DFT results

Compound  Space group  Case  Method  Remark  Result
diiron arsenide  No. 129  (001) surface, thickness t = 11.6 Å  DFT (r2SCAN)  -  average DOS within approximately ±0.2 eV of the Fermi level 0.645 states/eV per atom; degree of spin polarisation around EF -16.21 %; maximum site-projected spin moment 2.747 Bohr magnetons
rock-salt TaC  Fm-3m  (001) surface, 8.9 Å film  DFT (PBEsol)  -  average DOS within approximately ±0.2 eV of the Fermi level 0.329 states/eV per atom
WGeSi  I4mm  (110) surface, 4.6 Å film  DFT (PBE)  -  average DOS within approximately ±0.2 eV of the Fermi level 0.883 states/eV per atom
gallium aluminum antimonide GaAlSb2  No. 8  (010) surface, thickness t = 8.4 Å  WC  -  average DOS within approximately ±0.2 eV of the Fermi level 0.346 states/eV per atom
MnZn  Pm-3m  (110) surface, 8.3 Å film  DFT (PBE)  -  average DOS within approximately ±0.2 eV of the Fermi level 0.901 states/eV per atom; degree of spin polarisation around EF -59.45 %; maximum site-projected spin moment 3.257 Bohr magnetons
MnAl12  Im-3  (001) surface, 3.7 Å film  WC  -  average DOS within approximately ±0.2 eV of the Fermi level 0.563 states/eV per atom; degree of spin polarisation around EF -36.68 %; maximum site-projected spin moment 2.571 Bohr magnetons
palladium nickel silicide PdNiSi2  No. 31  (100) surface, thickness t = 5.1 Å  DFT (PBEsol)  -  average DOS within approximately ±0.2 eV of the Fermi level 0.386 states/eV per atom
YPbPS  No. 123  (110) surface, thickness t = 8.6 Å  DFT (PBEsol)  doubtful  average DOS within approximately ±0.2 eV of the Fermi level 0.089 states/eV per atom